According to r2SCAN, CuAgZnGeSe4 [C2] has an energy of mixing from Ag2ZnGeSe4 and Cu2ZnGeSe4 in the I-42m structure of 7.713 meV/atom.